Calculated properties

We ran PET-OMAD on CuCoO₂ delafossite and found that its rise of pressure for each kelvin at fixed volume and 300 K by a learned potential is 3.66 MPa/K.